Simulation summary

H-covered Si(001)-2×1, strained by −1.5% in its plane, reaction Si2H6(g) + H* → SiH3* + SiH4(g) (exchange with a surface group; the molecule's Si atom gives one of its own H atoms to the leaving group, and takes the surface's) at a surface Si atom, in-plane supercell area 2.29 nm²; transition-state theory on ωB97M-V//r²SCAN+rVV10 with a CCSD(T) cluster correction (remark: not checked against measurements); log10(k/s⁻¹) from the adsorbed state at 800 °C 3.4; log10(k/s⁻¹) from the adsorbed state at 1000 °C 4.8
clean Si(001)-(2×1) surface, reaction Si2H6(g) → Si2H5* + H* (dissociative adsorption) at the two atoms of one dimer (bare Ge and bare Ge), in-plane supercell area 2.36 nm²; transition-state theory on HSE06-D3(BJ)//r²SCAN+rVV10 (remark: r2SCAN+rVV10 missed its lab check on barriers); log10(k/s⁻¹) from the adsorbed state at 800 °C 9.3; log10(k/s⁻¹) from the adsorbed state at 1000 °C 9.8
amorphous SiO2 with a surface OH concentration of 4.1 per nm², reaction O-H* + (O)2SiH(NMe2)* → (O)3SiH* + HNMe2 (later ligand exchange; following O-H* + SiH(NMe2)3 → O-SiH(NMe2)2* + HNMe2 and then O-H* + O-SiH(NMe2)2* → (O)2SiH(NMe2)* + HNMe2; the grafted Si is bonded to two O of the surface), in-plane supercell area 1.45 nm²; transition-state theory on RPBE//r²SCAN+rVV10 (remark: r2SCAN+rVV10 missed its lab check on barriers; may be largely strain; one patch of a glass that a learned potential made; the products lie above the transition state); log10 of the rate constant in s⁻¹ at 100 °C 1.2; log10 of the rate constant in s⁻¹ at 200 °C 3.4; log10 of the rate constant in s⁻¹ at 300 °C 4.9; log10 of the rate constant in s⁻¹ at 400 °C 5.9
β-Si3N4(0001) surface with 6.0 NH2 groups and 6.0 NH groups per nm², etch step (*N)2SnF2 + HCl(g) → (*N)SnClF2 + *NH (HCl breaking the Sn-N back bond; once the site has reacted with 1 HF; Sn in place of the reacting Si atom; the site also has a dative bond to *NH2), A_cell = 1.50 nm²; transition-state theory on HSE06-D3(BJ)//r²SCAN+rVV10 with a ωB97M-V cluster correction (remark: r2SCAN+rVV10 missed its lab check on barriers; a higher saddle may lie on the way; a lower adsorbed state, with the proton already passed, may exist; a proton is already shared or passed in the adsorbed state); log10(k/s⁻¹) for barrier crossing from the adsorbed state at 25 °C -35.1; log10(k/s⁻¹) for barrier crossing from the adsorbed state at 250 °C -14.7; log10(k/s⁻¹) for barrier crossing from the adsorbed state at 600 °C -3.7
H-terminated Ge(100)-(2×1) with one H per dimer atom, reaction Ge-H* + BCl3 → Ge-BCl2* + HCl (ligand exchange on a hydrogen-ended surface), in-plane supercell area 1.28 nm²; transition-state theory on rev-vdW-DF2//r²SCAN+rVV10 (remark: not checked against measurements); log10(k/s⁻¹) from the adsorbed state at 300 °C 2.2; log10(k/s⁻¹) from the adsorbed state at 400 °C 3.9
H-terminated Si(001)-(2×1) with one P atom in the nearest equivalent surface site not bonded to the reaction site, reaction H* + H* → H2(g) (recombinative desorption) at neighbouring atoms of two dimers in one row (Si-H and Si-H), P without H, 2.36 nm² supercell; transition-state theory on r²SCAN+rVV10 (remark: this method missed its lab check on barriers); log10 of the rate constant in s⁻¹ at 400 °C -3.2; log10 of the rate constant in s⁻¹ at 600 °C 0.8; log10 of the rate constant in s⁻¹ at 800 °C 3.3; log10 of the rate constant in s⁻¹ at 1000 °C 5.0
stepped 4H-SiC(0001) surface with bilayer steps, H-terminated except at the reaction site, reaction CH3* + H* → CH2* + H2(g) (elimination from an adsorbed fragment; the group's H leaves with the other site's H, and its C atom bonds to that site) at an atom of a step's edge and a top atom bonded to it (C-CH3 and Si-H), in-plane supercell area 2.62 nm²; transition-state theory on ωB97M-V//r²SCAN+rVV10 (remark: not checked against measurements); log10 of the rate constant in s⁻¹ at 1100 °C -0.2; log10 of the rate constant in s⁻¹ at 1350 °C 1.9; log10 of the rate constant in s⁻¹ at 1600 °C 3.4
hydroxylated m-HfO2(-111), OH_t = 2.3 nm⁻² and OH_br = 2.3 nm⁻² (t = terminal, br = bridging), reaction O-H* + SiH3(NSi2H6) → O-SiH3* + disilazane (first ligand exchange), in-plane supercell area 1.31 nm²; transition-state theory on rev-vdW-DF2//r²SCAN+rVV10 (remark: r2SCAN+rVV10 missed its lab check on barriers; a more strongly bound state lies off this path; other bonds change too; the products lie above the transition state); log10(k/s⁻¹) from the adsorbed state at 100 °C 8.6; log10(k/s⁻¹) from the adsorbed state at 200 °C 9.3; log10(k/s⁻¹) from the adsorbed state at 300 °C 9.8; log10(k/s⁻¹) from the adsorbed state at 400 °C 10.1